CaCu3 in R-3m, Hf substituting for Ca, 1 in 8 by DFT (r2SCAN) → lattice parameter along the a axis 4.122 angstrom, unit-cell parameter c 14.19 angstrom, doped-site bond distance d_avg, averaged over the 14 nearest neighbours 3.031 angstrom, change in cell volume per atom -3.784 %
tetragonal YSc2N3 in P4/nmm, tetragonal, (100) slab, 4.9 Å film by MS-PBEl (remark: doubtful: it includes the strain energy of another functional's geometry) → specific surface energy 2.7 J m⁻²
Co4NiCu in P3m1 by HISS (remark: doubtful: the run may have ended in a false, metastable or unconverged electronic or spin state) → DOS within ~0.4 eV of E_F 0.234 states/eV per atom, degree of spin polarisation around E_F -6.52 %, largest atomic spin magnetic moment 2.174 μ_B
ZnIr2Sn2 in P-3m1, (10-11) surface, 12.4 Å film by SOGGA → workfunction 4.6 eV
monoclinic TiPt3SSe7 in Cm, monoclinic, neutral Se-site vacancy (site 3 of 7), 24-atom cell by r2SCAN+D3(BJ) → mean outward NN displacement Δr around the defect 0.034 angstrom, largest displacement of a host atom 0.077 angstrom
Y4SnSbS2 in P2/m by DFT (PBEsol) → polycrystalline shear wave velocity 2.636 km/s, Debye temperature Θ_D from the average sound velocity 301.4 K
triclinic PdSeI2 in P-1, triclinic, (100) slab, 12.3 Å film by hybrid DFT (HSE06) → theoretical direct gap E_g,dir 0.686 eV
tetragonal Ra2ZrO4 in I4/mmm, tetragonal by r2SCAN+rVV10 → average volume per atom 18 A^3/atom